Computed values

We ran r²SCAN on Mn2NiN (space group P63/mmc, hexagonal) and found that its states at the Fermi level is 0.49 per eV per atom.
We ran r²SCAN on La2Zn2Ga (space group Cmmm, orthorhombic) and found that its states at the Fermi level is 0.89 per eV per atom.